First-principles data

CrWPN in P3m1
functional: WC
remark: doubtful: it includes the strain energy of another functional's geometry
E_mix (ref. WCrN₂ and WCrP₂, both P3m1): 143.5 meV/atom